Simulation summary

SnS-type monolayer of PbSnSe₂ (Sn and Se above, Pb and Se below), polar input structure, geometry optimized
functional: r2SCAN+rVV10
remark: not checked against measurements
lattice parameter in the armchair direction: 4.403 Å
zigzag lattice parameter azz: 4.287 Å
vertical distance between the topmost and bottommost atoms: 2.86 Å
polar metal displacement (armchair direction): 0.220 Å
in-plane polarization P_2D: 187 pC/m
electrostatic potential step ΔV (upper minus lower vacuum): -0.646 V